Computed values

## CoPdRu (P3m1, trigonal)
PBEsol results
density of electronic states g(E) within roughly 0.2 eV on either side of the Fermi level: 1.120 states/eV per atom
spin polarization around the Fermi energy: -35.63 %
maximum local spin moment: 1.926 Bohr magnetons